the reaction Ru(chd)(CO)3* → Ru(CO)3* + chd* on Ru(0001) precovered with 1.3 chd per nm² (1.59 nm² cell, chd: 1,3-cyclohexadiene) was studied in rev-vdW-DF2 (remark: the search may have missed a lower arrangement of the layer), where its Ru-C bond length in the transition state (breaking bond) equals 2.78 Å, its magnitude of the imaginary frequency at the transition state in the rigid-slab approximation equals 117 1/cm, its net adsorbate charge at the transition state from Bader analysis equals -1.55 e and its zero-point vibrational energy correction to the forward reaction barrier equals -0.20 eV.
H on N's site in wurtzite GaN (P63mc) (neutral, H relaxed off the site, like an interstitial beside a vacancy, 1e20 defects/cm³) was studied in r²SCAN + T-matrix and Boltzmann transport (remark: this method missed its lab check), where its κ_lat perpendicular to c at 300 K equals 81.4 W/mK and its c-axis lattice thermal conductivity κ_L at 300 K equals 80.7 W/mK.
The band of the symmetric C-H stretch of CH3 bonded to C (4 modes per cell) at the reacting site after the step Hf(NEtMe)4 → Hf(NEtMe)3* + NEtMe* on bare α-quartz SiO2(0001), closed by siloxane bridges (cell area 1.4 nm²) was studied in r²SCAN+rVV10 (remark: the product may have lower forms), where its average length of the stretching bonds equals 1.093 Å and its longitudinal Cartesian force constant between the bonded atoms equals 29.7 eV/Å².
Within DD-PBE0, the F-for-O substitution in amorphous Ga-Zn oxide with 2 Ga to every 1 Zn (O site originally coordinated by three Ga atoms at 1.84, 1.86 and 1.87 Å) (remark: a learned potential made the glass; not checked against measurements; one site in one model) is found to have an O vacancy filling energy relative to ½F2 (q = 0 empty, q = +1 filled, E_F at the CBM, negative if exothermic) of -3.30 eV and an O vacancy filling energy relative to ½F2 (q = +2 empty, q = +1 filled, E_F at the CBM, negative if exothermic) of -6.15 eV.